{"formula": "e + YCl3(AsH3) → Cl + YCl2(AsH3)+ + 2e (dissociative ionization, gas phase)", "xc": "ωB97M-V//ωB97X-D3(BJ)", "remark": "not checked against measurements", "thermochemical threshold E_th(0 K) [eV]": 11.33}
{"formula": "bare Pd(111)", "case": "Mo atom (in ClMoO2; bonded to 2 O and Cl, and to 2 Pd of the surface) of the adsorbed product of the step MoO2Cl2 → MoO2Cl* + Cl*, coverage 0.95 per nm²", "xc": "r2SCAN ΔSCF on r2SCAN+rVV10 geometries", "remark": "its lab check passed, but had no case like this; its calibration, in a metal, may not carry over; the product may have lower forms; less sure for a transition metal in a compound", "binding energy of the Mo 3d5/2 photoemission line (zero at the Fermi level, calibrated using one measured line) [eV]": 229.81}
{"formula": "splitting of Al(CH3)2F* into Al(CH3)F* and CH3* on the Al3Ti(110) surface with aluminum as the outermost layer", "xc": "rev-vdW-DF2", "remark": "this method missed its lab check", "barrier height from the adsorbed reactant to the transition state [eV]": 0.03, "apparent activation energy relative to the gas-phase reactant [eV]": -1.30}
{"formula": "4H-silicon carbide", "case": "phosphorus-for-silicon substitution adjacent to a fluorine-for-carbon substitution, 4H polytype, charge +2, on the C site with 4 Si at 1.89 Å and the Si site with 4 C at 1.89 to 1.90 Å, atom: C with 1 P at 1.87 Å and 3 Si at 1.90 to 1.91 Å, 1.9 Å from the defect", "xc": "PBEsol ΔSCF on r2SCAN geometries", "remark": "such values missed their lab check", "C 1s binding energy shift with respect to the corresponding site in the pristine bulk [eV]": 1.25, "C 1s binding energy minus its site-averaged value in the defect-free lattice [eV]": 1.28}
{"formula": "amorphous Al2O3/amorphous InGa3Zn2O8 heterostructure", "case": "O atom (bonded to 2 Al at 1.78 to 1.89 Å and 1 Ga at 1.90 Å; 1.4 Å into the amorphous Al2O3 from the interface) in a stack", "xc": "r2SCAN ΔSCF on HSE06 geometries", "remark": "atoms' shifts narrowly missed their lab check; one small model of the interface; includes this model's interface dipole", "ΔBE(O 1s) vs. the amorphous InGa3Zn2O8 interior mean [eV]": 0.61}
{"formula": "free-standing (111) slab of polar orthorhombic (Pca21) ZrO2 with 5 cation layers", "case": "polar axis along c, 2 O replaced by NH on each surface per 46 Å² cell", "xc": "r2SCAN+rVV10", "remark": "not checked against measurements", "mean cation q_Bader (cation layer 1 from the +P face) [e]": 2.61, "mean cation q_Bader (cation layer 2 from the +P face) [e]": 2.68, "mean cation q_Bader (cation layer 3 from the +P face) [e]": 2.68, "mean cation q_Bader (cation layer 4 from the +P face) [e]": 2.64, "mean cation q_Bader (cation layer 5 from the +P face) [e]": 2.63}
{"formula": "dissociation of adsorbed AlHF into adsorbed AlH and F on W(110)", "xc": "harmonic transition-state theory on RPBE//rev-vdW-DF2", "log10(k_f/s⁻¹) at 200 °C": -2.3, "log10(k_f/s⁻¹) at 300 °C": 0.2, "log10(k_f/s⁻¹) at 400 °C": 2.0, "log10(k_rev/s⁻¹) at 300 °C, per site at unit coverages": 11.1}
{"formula": "gaseous CaS", "case": "name: calcium monosulfide", "xc": "ωB97M-V//ωB97X-D3(BJ)", "S 3p character of the orbital vacated on vertical ionization [%]": 93, "ionized-orbital character not attributable to occupied free-atom shells (vertical ionization) [%]": 7, "RMS radius of the orbital vacated by vertical ionization [Å]": 1.5}
{"formula": "titanium nitride", "sg": "No. 225", "case": "close-packed B-type step (triangular microfacet) on the N-terminated (111) surface, stepped (221) surface, 8.6 Å terraces separated by unreconstructed monolayer-high steps, edge termination favored by PBEsol at the middle of the chemical potential range, least coordinated site N with 3 neighbors, 0.67 N atoms per period short of the bulk-plus-terrace count", "xc": "LDA on rescaled PBEsol geometries", "remark": "the same calculation in r2SCAN+rVV10 missed its lab check; the unreconstructed terrace may be unstable against steps", "step energy per repeat unit at the midpoint of the pure-element chemical potential limits [meV]": -644, "step formation energy β per unit length (chemical potentials halfway between the elemental limits) [meV/Å]": -217.9, "ledge energy per edge period in equilibrium with a pure titanium reservoir [meV]": -2096, "ledge energy per edge period in equilibrium with a pure nitrogen reservoir [meV]": 808}
{"formula": "α-quartz silica", "case": "silicon vacancy adjacent to a zirconium-for-silicon substitution, charge -1, spin 1/2, about C1 symmetry, nucleus: Si with 4 O at 1.61 Å, 3.26 Å from the atom with the most spin", "xc": "PBEsol on HSE06 geometries", "∫(ρ↑ − ρ↓) dV over the atom's Voronoi cell [electrons]": 0.000}
{"formula": "MoO2(NH3)Cl*-to-MoO2(HCl)(NH2)* conversion on Mo/N-terminated beta-Mo2N(001)", "xc": "harmonic transition-state theory on rev-vdW-DF2", "remark": "this method missed its lab check on barriers; a bond is so stretched that an adsorbate may be little more than its pieces; only an estimate, as no saddle converged", "log10 of the reverse rate constant in s⁻¹ at 300 °C": 11.9}
{"formula": "gaseous Pt(CO)2(NH3)", "case": "name: amminedicarbonylplatinum", "xc": "ωB97M-V//ωB97X-D3(BJ)", "C 2p character of the excess-electron orbital in the fragmented anion [%]": 64, "O 2p character of the excess-electron orbital in the fragmented anion [%]": 23, "contribution from outside the free atoms' occupied shells to the added electron's orbital in the fragmented anion [%]": 13, "r_rms of the excess-electron orbital (fragmented anion) [Å]": 2.4}
{"formula": "amorphous oxide of In and Ga in the atomic ratio 1:5", "case": "In atom (bonded to 5 O; 3.99 Å from the defect) at an O vacancy (charge +2; the missing O was bonded to 4 Ga; nearest metals Ga at 2.2 Å, Ga at 2.2 Å, Ga at 2.5 Å, Ga at 2.7 Å and Ga at 3.5 Å)", "xc": "r2SCAN meta-GGA", "remark": "not checked against measurements; a learned potential made the glass; without the cell's charged background, about 0.2 eV higher per unit of positive charge; with the core hole its sign may differ", "initial-state In 1s core-level shift (CLS) from the mean In binding energy in the defect-free film [eV]": 0.61, "In 1s BE shift (initial state only, same atom, defective minus pristine) [eV]": 0.26}
{"formula": "indium at a Σ = 17 (410)[001] symmetrical tilt boundary in an fcc copper bicrystal", "case": "lowest-energy site, one solute atom per 0.79 nm²", "xc": "r2SCAN meta-GGA", "distance from the In solute to the nearest Cu atom [Å]": 2.68, "Bader partial charge of the In impurity atom [e]": 0.51, "Voronoi atomic volume of segregated In [Å^3]": 15.5}
{"formula": "gaseous GeO", "case": "name: germanium monoxide", "xc": "ωB97X-D3(BJ)", "zero point energy (ZPE) [eV]": 0.065, "vibrational wavenumber in the harmonic approximation [cm-1]": 1053}
{"formula": "gaseous NbO", "case": "name: niobium monoxide", "xc": "ωB97M-V without VV10//ωB97X-D3(BJ)", "remark": "not checked against measurements", "isotropic static electronic polarizability [Å^3]": 15.2}
{"formula": "C2H4 adsorbed on the bare (110) facet of Mo", "case": "coverage 0.89 per nm², reacted: split into C2H2 (on Mo) and 2 × H (on Mo), 2 C-H bonds opened", "xc": "vdW-DF2", "remark": "the same calculation in r2SCAN+rVV10 missed its lab check; other products may be lower", "E_ads for reactive adsorption from the gas phase (negative if exothermic) [eV]": -1.64}
{"formula": "gas-phase dissociative ionization e⁻ + GaMeEt → GaEt + CH3⁺ + 2 e⁻", "xc": "r2SCAN-D4//ωB97X-D3(BJ)", "remark": "not checked against measurements", "thermochemical threshold E_th(0 K) [eV]": 11.64}
{"formula": "free-standing HfO2 slab (parent phase: monoclinic P21/c, orientation: (-101), cation layers: 8)", "case": "with 4 adsorbed H2O per face in a 35 Å² surface unit cell", "xc": "r2SCAN+rVV10", "remark": "this method missed its lab check", "E_surf (mean of both faces, relative to the crystal and free H2O at 0 K) [J m⁻²]": -0.6, "average adsorption energy E_ads per H2O molecule, referenced to the clean slab (negative if favourable) [eV]": -1.325}
{"formula": "H-covered Ge(110) surface, apart from the reacting sites", "case": "reaction Si3H8(g) → SiH(SiH3)2* + H* (dissociative adsorption) at two bonded surface atoms (bare Ge and bare Ge), lateral cell area of 1.36 nm²", "xc": "r2SCAN+rVV10", "ZPE contribution to the surface reaction barrier E_a, referenced to the adsorbed reactant [eV]": -0.03, "ZPE correction to the apparent activation barrier, measured from the separated reactants [eV]": -0.01, "zero-point correction to E_ads before reaction [eV]": 0.02, "zero-point energy correction to the reaction energy from the separated reactants to the product [eV]": 0.05}
{"formula": "gas-phase ligand exchange between Rh(CH2CHCH2)(CO)2 and AlH3 to form RhH(CO)2 and AlH2(CH2CHCH2)", "xc": "PW6B95-D3(BJ)//ωB97X-D3(BJ)", "remark": "not checked against measurements", "enthalpy of the singlet transition state for step 1 of 2 relative to the separated reactants at 298 K [kJ mol⁻¹]": -61.5}
{"formula": "AlMe2(OiPr) adsorbed on Ru(0001), with a full layer of H in fcc hollows", "case": "coverage 0.99 per nm², intact", "xc": "r2SCAN+rVV10", "remark": "at best metastable, as a reacted form is lower in r2SCAN+rVV10", "surface preparation energy (distortion to the adsorption geometry) [eV]": 0.02, "adsorbate strain energy (distortion/interaction analysis) [eV]": 0.12, "interaction energy between the deformed adsorbate and the deformed surface [eV]": -0.94, "adsorption energy contribution from nonlocal vdW correlation [eV]": -0.62}
{"formula": "reaction Al(N(CH3)2)2* → Al(N(CH3)2)* + N(CH3)2* on Al-terminated RuAl(100)", "xc": "rev-vdW-DF2", "remark": "this method puts whole depositions too far uphill", "reaction energy with each species adsorbed separately [eV]": 0.53}
{"formula": "IGZO", "sg": "No. 10", "case": "zinc-on-indium antisite defect, cation-ordered model, 6-fold O-coordinated In site, mean neighbour distance 2.19 Å, spin moment 1 μB at charge 0 and 0 μB at charge -1, higher-energy local minimum at charge -1", "xc": "HISS", "offset ΔQ of the potential energy curve minima for charge states 0 and -1 [amu^½ Å]": 4.06, "largest shift in atomic position between the relaxed 0 and -1 charge states [Å]": 0.26}
{"formula": "Si(100)-(2×1), with one H on each dimer atom", "case": "reaction [C4H9O3P]H* + Hf(NMe2)4 → [C4H9O3P]Hf(NMe2)3* + HNMe2 (Hf(NMe2)4 = tetrakis(dimethylamido)hafnium) at a full inhibitor layer of butylphosphonic acid (bound by BuPO3H2 + H* → PC4H10O3* + H2; 5.1 per nm²), 1.18 nm² cell, gas at 10 Pa", "xc": "transition-state theory on r2SCAN+rVV10", "remark": "not checked against measurements; from a constrained structure, not a true saddle; with estimated vibrations", "Arrhenius activation energy of the surface reaction starting from the adsorbed state at 250 °C [eV]": 4.27, "base-10 logarithm of the Arrhenius A factor for reaction from the adsorbed precursor state in s⁻¹ at 250 °C": 9.9, "log10 of the rate constant from the adsorbed state in s⁻¹ at 250 °C": -31.2, "log10 of the probability of reaction per gas-surface collision at 250 °C": -43.2}
{"formula": "zinc oxide", "case": "nitrogen-for-oxygen substitution, charge 0, Cs but nearly C3v symmetry, atom: the defect's N, with 4 Zn as neighbours", "xc": "PBEsol at r2SCAN's lattice", "largest wavenumber from the one-atom partial Hessian (rest of the lattice frozen) [cm-1]": 540}
{"formula": "perovskite (SrHfO3)_8 containing 1 Hf-site Nb and 1 O-site N", "case": "stress-free P1 cell, most stable ordering found, pseudocubic frame with a ≤ b ≤ c", "xc": "DFT-LDA", "remark": "not checked against measurements; includes local shifts around the defects", "average a-axis polar displacement of hafnium atoms [Å]": 0.003, "average polar displacement of Hf along b [Å]": 0.002, "average polar displacement of Hf along c [Å]": 0.012}
{"formula": "gas-phase reaction AsH2(hmds) → AsH + SiMe3(NHSiMe3)", "case": "hmds: bis(trimethylsilyl)amido", "xc": "transition-state theory on CCSD(T)//PBE0-D3(BJ)", "remark": "not checked against measurements; the products need a change of spin", "log10 k_uni (s⁻¹) in the high-pressure limit at 200 °C": -6.7, "log10 k_uni (s⁻¹) in the high-pressure limit at 300 °C": -3.2, "log10 k_uni (s⁻¹) in the high-pressure limit at 400 °C": -0.8}
{"formula": "first transition state in the aqueous cleavage of the Si-Si bond of SiH3-SiH3 (a cluster model of silicon) by water (helped by NH3)", "case": "3 further explicit waters, etchant at 1 mol/L, associative path; at this point: Si-O forms and H transfer", "xc": "ωB97M-V/SMD//B3LYP-D4", "Wiberg bond index of the Si–Si bond to the leaving group": 0.99, "intrinsic atomic orbital (IAO) charge on the Si center [e]": 0.46, "IAO atomic charge on the departing Si atom [e]": 0.36, "WBI(Si–O, forming)": 0.21}
{"formula": "Cl adsorbed on free-standing single-layer h-BN", "xc": "r2SCAN+rVV10", "remark": "such values missed their lab check", "charge-state transition level (0/1-) referenced to the VBM [eV]": 1.74, "(0/-1) transition level referenced to vacuum [eV]": -4.30}
{"formula": "gas-phase dissociative ionization e⁻ + SiH3(vinyl) → SiH3⁺ + C2H3 + 2 e⁻", "xc": "r2SCAN-D4//ωB97X-D3(BJ)", "remark": "not checked against measurements", "thermochemical threshold E_th(0 K) [eV]": 12.09}
{"formula": "wet-etch step in which aqueous HF2⁻ breaks the Si-N bond of the SiCN cluster model Si(NH2)3-NHSi(CH3)3", "case": "plus 3 explicit H2O, etchant conc. 1 M, proceeding associatively", "xc": "ωB97M-V/C-PCM//B3LYP-D4", "remark": "this method missed its lab check; probably overstates the barrier, as another protonated group would leave first; ωB97M-V's Si-N barriers are far below those from measured etch rates", "effective activation Gibbs energy at 25 °C (maximum rise above the lowest preceding minimum, reactants included) [kJ mol⁻¹]": 54.7, "log10 of the pseudo-first-order Eyring rate constant per bond in s⁻¹ at 25 °C and 1 mol/L etchant": 3.2}